Sn2MoS6 (space group P-31m, #162)
functional: vdW-DF
volume per atom: 24.2 Å³/atom

beta-indium monoselenide (space group P63/mmc, #194), at p = 2 GPa
functional: r2SCAN+D3(BJ)
volume per atom: 27.9 Å³/atom

MgZnGa2Al2O8 (space group Imm2)
functional: PBEsol
volume per atom: 10.0 Å³/atom

NbZr2VO8 (space group Cmm2, #35)
functional: PET-OMat-S (machine-learned potential)
volume per atom: 12.4 Å³/atom

Pb2SiC (space group R3m, #160)
functional: PET-OMAD-S (machine-learned potential)
volume per atom: 21.1 Å³/atom

Co4P6N12O (space group I-43m, #217)
functional: BEEF-vdW
remark: not the ground state
volume per atom: 11.4 Å³/atom

Mo4Ti3 (space group I4/mmm, #139)
functional: HSEsol
volume per atom: 15.5 Å³/atom

In2Mg (space group I4/mmm, #139), +1.5% uniaxial strain parallel to [110]
functional: PBEsol
volume per atom: 23.5 Å³/atom